First-principles data

- corundum (Al2O3), C_Al-F_O complex, charge +1, spin 1/2, about C1 symmetry, nucleus: O with 1 C at 1.39 Å and 3 Al at 1.97 to 2.16 Å, 1.39 Å from the atom with the most spin: PBEsol on HSE06 geometries isotropic ¹⁷O HFCC -11.3 MHz, uniaxial hyperfine constant b of the oxygen-17 nucleus (A∥ = a + 2b) -13.8 MHz, quadrupolar coupling constant χ of oxygen-17 -8.57 MHz, atomic spin population (Voronoi partitioning) 0.076 electrons
- hafnium zirconium oxide HfZrO4 [Pc], Al_Zr-W_Hf complex, polar orthorhombic phase, Hf and Zr in alternate (001) planes, charge 0, spin 1/2, about C1 symmetry, nucleus: O with 1 W at 2.06 Å, 2 Zr at 2.12 to 2.24 Å, 1 Hf at 2.35 Å and 1 O at 2.37 Å, 2.06 Å from the atom with the most spin: PBEsol on HSE06 geometries isotropic ¹⁷O HFCC 0.83 MHz, uniaxial hyperfine constant b of the oxygen-17 nucleus (A∥ = a + 2b) -5.76 MHz, quadrupolar coupling constant χ of oxygen-17 -2.86 MHz, atomic spin population (Voronoi partitioning) 0.044 electrons
- monoclinic HfO2 [P21/c], F on O's site next to Sc on Hf's site, charge -1, spin 1/2, on the O site with 3 Hf at a mean 2.08 Å, about C1 symmetry, nucleus: O with 4 Hf at 2.12 to 2.28 Å, 2.13 Å from the atom with the most spin: HSE06 isotropic ¹⁷O HFCC -4.25 MHz, uniaxial hyperfine constant b of the oxygen-17 nucleus (A∥ = a + 2b) -7.07 MHz, quadrupolar coupling constant χ of oxygen-17 0.39 MHz, EFG asymmetry (Vxx − Vyy)/Vzz 0.70, atomic spin population (Voronoi partitioning) 0.089 electrons, p-projected spin magnetization within the atom's PAW sphere 0.021 electrons
- monoclinic ZrO2, Cl_O-v_O complex, charge +2, spin 1/2, on the O site with 3 Zr at a mean 2.09 Å and the O site with 3 Zr at a mean 2.09 Å, about C1 symmetry, nucleus: O with 4 Zr at 2.09 to 2.27 Å, 2.09 Å from the atom with the most spin: r²SCAN on HSE06 geometries (remark: in a test radical the isotropic part was over 25% off the all-electron value) isotropic ¹⁷O HFCC -7.25 MHz, uniaxial hyperfine constant b of the oxygen-17 nucleus (A∥ = a + 2b) -1.65 MHz
- β-Ga2O3, Be_Ga-S_O complex, charge 0, spin 1/2, on the Ga site with 4 O at a mean 1.84 Å and the O site with 3 Ga at a mean 1.91 Å, about Cs symmetry, nucleus: O with 4 Ga at 1.87 to 2.09 Å, 2.99 Å from the atom with the most spin, mean of 2 alike: DD-PBE0 on HSE06 geometries (remark: this charge is never the stable one) isotropic ¹⁷O HFCC -3.07 MHz, uniaxial hyperfine constant b of the oxygen-17 nucleus (A∥ = a + 2b) -2.95 MHz, quadrupolar coupling constant χ of oxygen-17 -2.60 MHz, atomic spin population (Voronoi partitioning) 0.017 electrons